DFT results

r2SCAN predicts that the (111) Ba6HfO8 surface (Fm-3m) (remark: on (111), C next to Ba, H to O) has a r²SCAN co-adsorption energy of adjacent CH4 fragments of 0.01 eV. r2SCAN predicts that the (130) ThAl4C4 surface (I4/m) (remark: on (130), C next to Th, H to C) has a r²SCAN co-adsorption energy of adjacent CH4 fragments of -0.23 eV. r2SCAN gives the (111) surface of ErPdCu4 (F-43m) (remark: on the Pd side of (111), nearest to Cu) a r²SCAN co-adsorption energy of adjacent CH4 fragments of -0.12 eV. r2SCAN predicts that the (100) orthorhombic antiperovskite Ba3GeO surface (remark: on (100), C next to Ba, H to O) has a r²SCAN co-adsorption energy of adjacent CH4 fragments of 0.53 eV. r2SCAN predicts that the (0001) TiTa6V12WS38 surface (P-3) (remark: on the Ti side of (0001), next to Ti) has a r²SCAN co-adsorption energy of adjacent CH4 fragments of 0.60 eV. r2SCAN predicts that the (01-12) ScAlO3 surface (R-3) (remark: on (01−12), C next to Sc, H to O) has a r²SCAN co-adsorption energy of adjacent CH4 fragments of 0.51 eV. r2SCAN gives the (110) Sc2NiGa surface (Fm-3m) (remark: on (110), next to Ni and Sc) a r²SCAN co-adsorption energy of adjacent CH4 fragments of -0.68 eV. r2SCAN gives the (001) Sc5Ru3 surface (P4/mmm) (remark: on the first side of (001), C next to Sc, H to Ru and Sc) a r²SCAN co-adsorption energy of adjacent CH4 fragments of -0.60 eV. r2SCAN predicts that the (101) surface of HfNiSi (Pnma) (remark: on (101), C next to Hf, H to Hf and Ni) has a r²SCAN co-adsorption energy of adjacent CH4 fragments of -0.84 eV. r2SCAN gives the (11-20) surface of InTa4S8 (R3m) (remark: on (11−20), C next to Ta, H to In) a r²SCAN co-adsorption energy of adjacent CH4 fragments of -0.12 eV. r2SCAN predicts that the (001) La3Pd4Zn7 surface (C2/m) (remark: on (001), next to La and Pd) has a r²SCAN co-adsorption energy of adjacent CH4 fragments of 0.66 eV. r2SCAN gives the (110) Ca3Ni3Bi4 surface (I-43d) (remark: on (110), C next to Ni, H to Ca and Ni) a r²SCAN co-adsorption energy of adjacent CH4 fragments of 0.50 eV.